Simulation summary

Compound  Space group  Case  Theory  Remark  Result  observed
rhombohedral Sr2HgB2O6  R-3m  -2% isotropic strain within the (0001) plane  r²SCAN  -  strain component in the direction normal to (0001) 1.802 %  -
CoAl2O4 spinel  -  -  GGA-PBEsol  not the ground state  heat of formation -2.39 eV per atom  formation enthalpy -1947 kJ/mol (298 K)
orthorhombic silver potassium tantalum sulfide AgKTa2S6  Cmmm  -  GGA-PBEsol  -  D(E) averaged from about 0.2 eV below to about 0.2 eV above EF 0.251 states/eV per atom  -
defect pyrochlore AgTaO3  -  -1.2% isotropic strain within the (110) plane  GLLB-SC  -  calculated VBM–CBM gap 2.61 eV  -